Calculated properties

We ran revTPSS on MoZrN [P4/nmm, no. 129] and found that its theoretical band gap is 0.0 eV.
When Cu2Ni [P-3m1, no. 164] (uniaxially strained by +1.5% along [11-20]) is calculated with DFT-r2SCAN (remark: without LO-TO splitting), the top optical phonon is 262 cm⁻¹.
We ran DFT-PBEsol on SnCd4Se2Te3 [R3m, no. 160] (at the lattice parameters of Pb4SnSe2Te3) (remark: without LO-TO splitting) and found that its top optical phonon is 147 cm⁻¹.
When FeCo2Ga [Fm-3m] (+0.75% uniaxial strain along [111]) is calculated with rSCAN, the density of states within about 0.2 eV of the Fermi level is 0.402 states/eV per atom, the mean Fermi velocity is 4.856 10⁵ m/s, the spin polarisation near the Fermi level is -7.98 % and the largest spin moment on one atom is 2.926 μB.